{"formula": "KRbLiHgF6", "sg": "F-43m, no. 216", "xc": "SevenNet-0 (machine-learned potential)", "remark": "doubtful: the cell and its end members may not have kept one structure", "alloy formation enthalpy from the Fm-3m parent compounds Rb2LiHgF6 and K2LiHgF6 [meV atom⁻¹]": 1.755}